Calculated properties

Mn2PtNi5 in Pmmm, +2% uniaxial strain along [100] / r2SCAN / density of states within about 0.2 eV of the Fermi energy: 0.512 states/eV per atom / degree of spin polarisation around EF: -18.47 % / max. atomic spin moment ms: 3.657 Bohr magnetons
ordered Nb₀.₅Ta₀.₅Al₃ in P4/mmm, No. 123, P = 16 GPa / r2SCAN / density of states within about 0.2 eV of the Fermi energy: 0.121 states/eV per atom
MnHgS₂ in P-4m2, No. 115 / RPBE (remark: not the ground state; doubtful) / density of states within about 0.2 eV of the Fermi energy: 0.019 states/eV per atom
LaY in P6₃/mmc, No. 194, P = 4 GPa / LDA / density of states within about 0.2 eV of the Fermi energy: 1.229 states/eV per atom / H − H(P-6m2): -5.76 meV/atom
Ba₂TaIrO₆ in P4/mmm, No. 123, (001) biaxial strain, ε = +1.5% / PBEsol / density of states within about 0.2 eV of the Fermi energy: 0.310 states/eV per atom / E(ε) − E(0): 7.317 meV/atom / average in-plane stress (tensile positive): 5.802 GPa
Si2GeC in Cm / PBEsol / density of states within about 0.2 eV of the Fermi energy: 0.141 states/eV per atom
Pb₂Hf₂P₃Cl₃ in P-6m2, No. 187 / r2SCAN+SOC (remark: doubtful) / density of states within about 0.2 eV of the Fermi energy: 0.515 states/eV per atom
InScAsI in P-6m2, No. 187 / LDA / density of states within about 0.2 eV of the Fermi energy: 0.410 states/eV per atom